Simulation summary

- Nb2PtSe2S4 (space group C2/m, #12), absolute temperature 300 K: r²SCAN+rVV10 median free path (heat carriers) 76 nm, median speed (heat carriers) 2.7 km/s, median lifetime (heat carriers) 33 ps